crystal  symmetry  case  method  remark  ⁶⁹Ga nuclear quadrupole coupling eQV_zz/h [MHz]  spin density integrated over the atom's Voronoi cell [electrons]
β-Ga2O3  C2/m  Be on Ga's site next to a vacancy of O, charge 0, spin 1/2, on the Ga site with 4 O at a mean 1.84 Å and the O site with 3 Ga at a mean 1.91 Å, about Cs symmetry, nucleus: Ga with 6 O at 1.93 to 2.12 Å, 3.08 Å from the atom with the most spin, mean of 2 alike  DD-PBE0 on HSE06 geometries  this charge is never the stable one  11.7  0.003
wurtzite GaN  P6_3mc, hexagonal  B at the Ga position adjacent to In at the Ga position (B(Ga)–In(Ga)), charge +1, spin 1/2, about C1 symmetry, nucleus: Ga with 4 N at 1.91 to 1.93 Å, 1.93 Å from the atom with the most spin  DD-PBE0 on HSE06 geometries  -  12.0  -0.004